Computed values

L12 Ni3Sn by PBEsol+SOC → density of states within about 0.2 eV of the Fermi energy 0.699 states/eV per atom
orthorhombic AgAsEu4 (space group Cmmm) by rVV10 → polycrystalline transverse sound velocity 1.556 km s⁻¹, Debye temperature from elastic wave velocities 163.4 K
CaNi2Si (space group Pmmn), on the lattice of BaNi2Si by PET-OMat-S (machine-learned potential) (remark: without LO-TO splitting) → top zone-centre optical mode 360 cm^-1
orthorhombic Ge2O6ScTa (space group Amm2) by DFT-r2SCAN → hole eff. mass (directional harmonic avg.) 0.852 m₀